Formula, Symmetry, Method, Result, lab value
hexagonal Sc2Cu17, "P63/mmc, no. 194", "r2SCAN, quasi-harmonic to first order", r2SCAN-calculated average linear thermal expansivity at T = 300 K 14.8 ×10⁻⁶ K⁻¹; r2SCAN average linear TEC in the range 300–1000 K 15.5 ×10⁻⁶ K⁻¹; r2SCAN Grüneisen parameter γ at 300 K 1.98; thermal pressure coefficient αK_T at 300 K calculated with r²SCAN 6.08 MPa/K, -
orthorhombic CaHfO3, Pnma, "r2SCAN, quasi-harmonic to first order", "r2SCAN-calculated average linear thermal expansivity at T = 300 K 7.9 ×10⁻⁶ K⁻¹; r2SCAN average linear TEC in the range 300–1000 K 9.1 ×10⁻⁶ K⁻¹; r2SCAN Grüneisen parameter γ at 300 K 1.51; thermal pressure coefficient αK_T at 300 K calculated with r²SCAN 3.93 MPa/K; α_a (300 K, r2SCAN) 2.3 ×10⁻⁶ K⁻¹; r2SCAN b-axis CTE at 300 K 9.2 ×10⁻⁶ K⁻¹", "linear thermal expansion coefficient = 7.28 10⁻⁶/K (298 to 1273 K), linear thermal expansion coefficient = 7 10⁻⁶/K (283 to 1573 K)"